Simulation summary

vacancy-compensated Mn-doped Pca2₁ HfO2, Mn on 3.12% of cation sites and vacancies on 1.56% of O sites, stress-free, one Hf31MnO63 SQS, monodomain, 1 = long axis, 3 = polarization direction with fluorite as the nonpolar reference
functional: r2SCAN meta-GGA
remark: not checked against measurements
piezoelectric coefficient d33: -1.3 pm/V
piezoelectric coefficient d31: -3.4 pm/V
piezoelectric coefficient d32: -1.9 pm/V
piezoelectric coefficient d15: -3.2 pm/V
piezoelectric coefficient d24: 6.6 pm/V
clamped-film piezoelectric coefficient d33,f along c: -2.87 pm/V

wurtzite AlN in which Mg replaces 8.33% of the cations and O replaces 8.33% of the anions, σ = 0, monodomain, single SQS configuration, Al44Mg4N44O4
functional: HSE06 hybrid DFT
remark: the same calculation in r2SCAN+rVV10 missed its lab check
piezoelectric coefficient d33: 6.3 pm/V
piezoelectric coefficient d31: -2.6 pm/V
piezoelectric coefficient d15: -2.9 pm/V
clamped-film piezoelectric coefficient d33,f along c: 4.66 pm/V

wurtzite Zn0.67Mg0.33O with Ca on 8.33% of the cation sites, stress-free, one quasi-random Zn28Mg16Ca4O48 cell, single domain
functional: DFT-LDA
remark: the same calculation in r2SCAN+rVV10 missed its lab check
piezoelectric coefficient d33: 22.2 pm/V
piezoelectric coefficient d31: -9.6 pm/V
piezoelectric coefficient d15: -11.6 pm/V
clamped-film piezoelectric coefficient d33,f along c: 9.68 pm/V

wurtzite Al0.75Sc0.25N with Ga on 8.33% of the cation sites, stress-free, one quasi-random Al32Sc12Ga4N48 cell, single domain
functional: HSE06 hybrid DFT
remark: the same calculation in r2SCAN+rVV10 missed its lab check
piezoelectric coefficient d33: 13.5 pm/V
piezoelectric coefficient d31: -5.1 pm/V
piezoelectric coefficient d15: -2.6 pm/V
clamped-film piezoelectric coefficient d33,f along c: 8.40 pm/V

Gd-substituted wurtzite GaN (50% cation-site substitution), σ = 0, monodomain, single SQS configuration, Ga24Gd24N48
functional: HSE06 hybrid DFT
remark: the same calculation in r2SCAN+rVV10 missed its lab check; uncertain, as one strain is very soft
piezoelectric coefficient d33: 31.7 pm/V
piezoelectric coefficient d31: -14.6 pm/V
piezoelectric coefficient d15: -2.8 pm/V

wurtzite AlN with Y on 8.33% of the cation sites, with the dopants confined to every second basal plane, stress-free, Al44Y4N48 cell, single domain
functional: HSE06 hybrid DFT
remark: the same calculation in r2SCAN+rVV10 missed its lab check
piezoelectric coefficient d33: 6.7 pm/V
piezoelectric coefficient d31: -2.8 pm/V
piezoelectric coefficient d15: -3.4 pm/V
clamped-film piezoelectric coefficient d33,f along c: 4.83 pm/V

wurtzite AlN co-doped with Ga (16.7% of cation sites) and Lu (16.7% of cation sites), σ = 0, monodomain, single SQS configuration, Al32Ga8Lu8N48
functional: HSE06 hybrid DFT
remark: the same calculation in r2SCAN+rVV10 missed its lab check
piezoelectric coefficient d33: 8.8 pm/V
piezoelectric coefficient d31: -3.6 pm/V
piezoelectric coefficient d15: -3.3 pm/V
clamped-film piezoelectric coefficient d33,f along c: 5.86 pm/V

polar orthorhombic (Pca21) ZrO2 with Ce on 3.12% of the cation sites, stress-free, one quasi-random Zr31CeO64 cell, single domain, axis 1 the long one and 3 along the polarization as counted from fluorite
functional: DFT-LDA
remark: not checked against measurements
piezoelectric coefficient d33: -3.8 pm/V
piezoelectric coefficient d31: -0.5 pm/V
piezoelectric coefficient d32: -2.9 pm/V
piezoelectric coefficient d15: -1.7 pm/V
piezoelectric coefficient d24: 9.1 pm/V
clamped-film piezoelectric coefficient d33,f along c: -5.03 pm/V